{"formula": "O diffusion into the Ru(10-10) surface", "case": "O coverage 14.4 nm⁻² (10 per cell), least strongly bound atom, lowest-energy adsorption site → lowest-energy subsurface site (depth ≤ 2.15 Å), others stay on the surface", "xc": "rev-vdW-DF2 + harmonic transition-state theory", "remark": "not checked against measurements; metastable, as a structure with a displaced host atom lies lower", "log10 of the rate constant in s⁻¹ (200 °C)": 3.8, "log10 of the rate constant in s⁻¹ (300 °C)": 5.4, "log10 of the rate constant in s⁻¹ (400 °C)": 6.6}
{"formula": "inward diffusion of O at the Sc-terminated ScSi(010) surface", "case": "axes c < a < b, the most weakly bound atom of an adsorbed layer of 5.2 O atoms/nm² (3 per cell), with the others left on the surface, from its most stable site on the surface to that up to 2.15 Å deep", "xc": "RPBE + harmonic transition-state theory on rescaled rev-vdW-DF2 geometries and vibrations", "remark": "not checked against measurements", "log10 of the rate constant in s⁻¹ (200 °C)": 0.1, "log10 of the rate constant in s⁻¹ (300 °C)": 2.4, "log10 of the rate constant in s⁻¹ (400 °C)": 3.9}
{"formula": "BPSG with an atomic ratio B:P:Si = 3:2:14 (modeled as Si28B6P4O75)", "case": "reaction Si-O + H2S → Si-SH + H-O of one molecule with one Si-O bond, one representative site, d(Si–O) = 1.61 Å, ∠Si–O–Si = 150°, attacked Si bound to 4 O, leaving O to 2 Si", "xc": "transition-state theory on r²SCAN+rVV10", "remark": "not checked against measurements; the glass is a bond-switching model; may be several orders of magnitude too high; no tunnelling or back reaction", "log10 of the rate constant in s⁻¹ (once the molecule is beside the bond, 25 °C)": -31.5, "log10 of the rate per bond in s⁻¹ (in equilibrium with the gas at 1 bar, 25 °C)": -33.8}
{"formula": "inward hopping of F atoms at the TiSi(210) surface with Si/Ti termination", "case": "axes b < c < a, the most weakly bound atom of an adsorbed layer of 10.3 F atoms/nm² (10 per cell), with the others left on the surface, from its most stable site on the surface to that up to 2.15 Å deep", "xc": "r²SCAN+rVV10 + harmonic transition-state theory on rescaled rev-vdW-DF2 geometries and vibrations", "remark": "not checked against measurements; metastable, as a structure with a displaced host atom lies lower", "log10 of the rate constant in s⁻¹ (200 °C)": -14.3, "log10 of the rate constant in s⁻¹ (300 °C)": -9.6, "log10 of the rate constant in s⁻¹ (400 °C)": -6.3}
{"formula": "inward hopping of F atoms at the Ti5Si3(0001) surface with Si/Ti termination", "case": "most weakly bound atom of a 4.2 atoms/nm² F adlayer (2 per cell), the rest remaining adsorbed, from its most stable subsurface site within 2.15 Å of the surface to its most stable site at a depth of 2.15–4.3 Å", "xc": "r²SCAN+rVV10 + harmonic transition-state theory on rescaled rev-vdW-DF2 geometries and vibrations", "remark": "not checked against measurements; the slab may have a lower magnetic state; run without spin, though it may be magnetic", "log10 of the rate constant in s⁻¹ (200 °C)": -6.6, "log10 of the rate constant in s⁻¹ (300 °C)": -3.2, "log10 of the rate constant in s⁻¹ (400 °C)": -0.9}